r2SCAN+rVV10 gives rhombohedral Rb2K2HgAs2 (R-3m, No. 166) a field gradient Vzz (Rb) of 6.99 ×10²¹ V/m², a field gradient's asymmetry (Rb) of 0.00, a quadrupole coupling size (Rb) of 22.6 MHz, a highest NQR line (Rb) of 11.3 MHz, a field gradient Vzz (K) of 0.41 ×10²¹ V/m² and a field gradient's asymmetry (K) of 0.00.